First-principles data

With LAK on r²SCAN geometries, we obtain for an O atom (bonded to 2 In and 1 Ga; 2.74 Å from the defect) at interstitial H (charge -1; as a hydroxyl; nearest metals Ga at 2.4 Å, Ga at 2.5 Å, In at 2.6 Å, Ga at 3.0 Å and Ga at 3.1 Å) in amorphous In-Ga mixed oxide with a molar In-to-Ga ratio of 1:5 (remark: such values missed their lab check; a learned potential made the glass; metals trap two of the electrons, and in HSE06 such forms are almost never as stable as charge +1) a C_Q (e²qQ/h) of ¹⁷O of 3.14 MHz. With HSE06 on r²SCAN geometries, we obtain for an O atom (bonded to 2 Ga and 2 Zn; 3.24 Å from the defect) at an O vacancy holding one H (charge +1; as H on metal; the missing O was bonded to 2 Ga and 1 Zn; nearest metals Ga at 1.8 Å, Zn at 2.1 Å, Ga at 2.8 Å, Zn at 2.9 Å and Ga at 3.2 Å) in amorphous Ga-Zn mixed oxide with a molar Ga-to-Zn ratio of 1:1 (remark: such values missed their lab check; a learned potential made the glass) a C_Q (e²qQ/h) of ¹⁷O of 3.96 MHz.